First-principles data

orthorhombic VCo5 intermetallic in Cmmm, (100) slab, 8.7 Å thick layer
functional: SCAN+rVV10
remark: doubtful
work function φ: 4.40 eV

rock-salt SrPo
functional: AM05+SOC
computed band gap: 0.81 eV